Simulation summary

[DD-RSH-CAM with spin-orbit coupling] tetragonal CsN3 (I4/mcm): calculated minimum direct energy gap less the fundamental gap with the dielectric-dependent range-separated hybrid DD-RSH-CAM = 0.01 eV
[r2SCAN+rVV10] RbHoBr4 (C2/c): E_form = -2.06 eV atom⁻¹
[r2SCAN meta-GGA] ZrTi2 (P6/mmm), (30-31) surface: work function Φ = 3.21 eV
[r2SCAN meta-GGA] tetragonal Ni3P: shear modulus of elasticity = 63 GPa, modulus of elasticity in tension = 173 GPa
[r2SCAN meta-GGA] HfTcB2 (Pnma): calculated density = 10.85 g/cc, energy above the convex hull of competing phases = 62 meV atom⁻¹, cohesion energy = 7.02 eV atom⁻¹, density of states at the Fermi level = 0.36 per eV per atom
[PBEsol, with HSE06's band energies] InS (P63/mmc), carriers: holes: hole mobility μ_h along the most favorable axis, calculated with full matrix elements = 77 cm²/Vs, hole mobility perpendicular to the c axis in a tetragonal, trigonal or hexagonal crystal = 13 cm²/Vs, hole mobility μ_h along the tetragonal, trigonal or hexagonal c axis = 77 cm²/Vs, hole mobility weighted by the density-of-states effective mass to the power 3/2 = 47 cm²/Vs, hole transport relaxation time τ_h = 12 fs, thermopower magnitude at a hole density of 10¹⁸ cm⁻³ from the same model = 470 μV K⁻¹
[r2SCAN meta-GGA] Ti2WPd(110) surface (Fm-3m): γ_surf = 2.43 J/m^2
[HSE06 hybrid DFT] Ca4Ta2O9 (P-3c1): calculated direct gap E_g^dir = 6.28 eV
[r2SCAN meta-GGA] Ag3Zn2SbO6 (R-3c): atomic volume = 13.1 Å³/atom
[HSE06 hybrid DFT] α-quartz GeO2 (P3221): E_form = -1.68 eV atom⁻¹; vs lab value: formation enthalpy = -132.2 kcal/mol (hexagonal, 298 K)
[r2SCAN, with independent particles] Mn5Ga (Cmmm): film extinction coefficient at 248 nm = 2.79, index of refraction of the film at 248 nm = 2.04
[r2SCAN meta-GGA] Pt2InSe3 (P-3m1): shear modulus of elasticity = 27 GPa, modulus of elasticity in tension = 70 GPa
[AMSET without the carriers' screening of phonons (r2SCAN's bands fitted to HSE06's, with spin-orbit coupling)] BeGeAsP (Cc): AMSET-calculated electron mobility μ_e at 600 K = 210 cm²/Vs, n-type PF_max at 600 K calculated with AMSET = 34.1 μW/(cm K²), n-type Seebeck coefficient S (10¹⁹ cm⁻³, 600 K, AMSET) = -345 μV K⁻¹, peak n-type ZT at 600 K with an assumed lattice thermal conductivity = 1.10, μ_e (AMSET, 600 K, second-best axis) = 229 cm²/Vs, electron POP scattering rate at 600 K (undoped crystal) = 18.0 per ps
[r2SCAN meta-GGA] Heusler Cu2HfAl (Fm-3m): atomic volume = 14.6 Å³/atom
[r2SCAN meta-GGA] Sr3Si2As4 (C2/c): calculated density = 4.21 g/cc, energy above the convex hull of competing phases = -55 meV atom⁻¹, cohesion energy = 3.92 eV atom⁻¹
[r2SCAN meta-GGA] LiEr4Ge4 (Pnma) (remark: 4f moments left out): magnetic moment per atom = 0.00 Bohr magnetons per atom